Simulation summary

- Na2Li3F5 [I4/mmm], (001)-plane biaxial strain: -3%: DFT-PBEsol electron effective mass 0.81 m₀
- Sn2SSe [P21/c]: TPSS (remark: doubtful) calculated band-gap energy 0.82 eV
- PtFeNi6 [Fm-3m], +1.5% biaxial strain in the (001) plane: DFT-PBEsol mass per unit volume 11.06 g/cm3, ⟨dNN⟩ 2.507 angstrom, d_min(Ni–first shell) 2.507 angstrom, longest Ni–X distance (X = first-shell neighbor) 2.548 angstrom, strain component in the direction normal to (001) -1.800 %
- TiSiC2 [P3m1]: PET-MAD-S 1.6 (machine-learned potential) bulk modulus B0 184 GPa
- Mn2STe [R-3m]: SCAN (remark: doubtful) D(E) averaged from about 0.2 eV below to about 0.2 eV above EF 0.085 states/eV per atom
- Pb2FeTaO6 [P4/mmm], (001)-plane biaxial strain: +1.6%: DFT-PBEsol (remark: not the ground state) magnetic moment 0.35 μB/atom
- SnNiPF [P4/mmm], at 12 GPa: DFT-PBEsol magnetic moment 0.17 μB/atom
- ZrMoN2 [P-6m2], (0001)-plane biaxial strain: -1.5%: DFT-PBEsol unit cell dimension a 2.892 angstrom, cell length c 5.861 angstrom, mass per unit volume 8.414 g/cm3, ⟨dNN⟩ 2.176 angstrom, d_min(Mo–first shell) 2.128 angstrom, longest Mo–X distance (X = first-shell neighbor) 2.128 angstrom
- ZrTi2N3 [P-3m1], ordered P3m1 structure with 17% unlike-atom pairs: DFT (r2SCAN) D(E) averaged from about 0.4 eV below to about 0.4 eV above EF 0.356 states/eV per atom
- Mn3Co3S8 [R-3m], (0001)-plane biaxial strain: +2.4%: BLYP magnetic moment 0.44 μB/atom
- KAgF2 [P-3m1]: PET-MAD-S 1.6 (machine-learned potential) elastic stiffness coefficient c11 55.91 GPa, elastic stiffness coefficient c12 41.89 GPa, elastic stiffness coefficient c13 41.95 GPa, elastic stiffness coefficient c33 106.0 GPa, elastic stiffness coefficient c44 -5.86 GPa
- InAuPdBi [F-43m]: PET-OMat-S (machine-learned potential) lowest zone-center optical phonon frequency (negative if imaginary) -28.69 cm-1
- AgLaO2 [R-3m]: DFT-PBE calculated smallest direct gap 2.736 eV
- HfVO4 [Pc], at p = 4 GPa: DFT-PBEsol unit cell dimension a 4.861 angstrom, b-axis length 4.815 angstrom, cell length c 5.258 angstrom, mass per unit volume 7.969 g/cm3, ⟨dNN⟩ 1.889 angstrom, average V-site bond length (7 nearest neighbors) 2.094 angstrom
- TiWO5 [Pm]: DFT-PBEsol (remark: doubtful) electron effective mass 0.72 m₀
- Hf5NbN6 [P-3m1], (0001)-plane biaxial strain: +0.5%: DFT (LDA) calculated band-gap energy 0.00 eV